DFT results

According to r²SCAN, a defect pair of a Fe substitutional on Ga and a S substitutional on N in wurtzite gallium(III) nitride (charge 0, Cs symmetry, local vibrational mode: the 2nd highest of 3, in a phonon gap) (remark: its lab check passed, but had no case like this) has a vibrational isotope shift Δν in the harmonic approximation with the defect's S changed from ³²S to ³⁴S of -9.0 cm⁻¹.
According to r²SCAN, a defect pair of an Ag substitutional on Zn and a Si substitutional on Zn in B4 zinc(II) oxide (charge +2, C1 symmetry, local vibrational mode: the highest of 4, mainly a stretch of O-Si) (remark: its lab check passed, but had no case like this) has an isotopic shift Δν in the harmonic approximation (³⁰Si relative to ²⁸Si at the Si atom of the defect) of -12.4 cm⁻¹ and a harmonic isotopic shift on replacing ¹⁶O with ¹⁸O at a site 1.63 Å from the defect's Si of -25.8 cm⁻¹.
According to r²SCAN, a defect pair of a Ca substitutional on Y and a Si substitutional on Y in cubic yttrium(III) oxide [Ia$\bar{3}$] (charge 0, C1 symmetry, local vibrational mode: the 4th highest of 4, mainly a stretch of O-Si) (remark: its lab check passed, but had no case like this) has an isotopic shift Δν in the harmonic approximation (³⁰Si relative to ²⁸Si at the Si atom of the defect) of -3.2 cm⁻¹ and a harmonic isotopic shift on replacing ¹⁶O with ¹⁸O at a site 1.69 Å from the defect's Si of -18.9 cm⁻¹.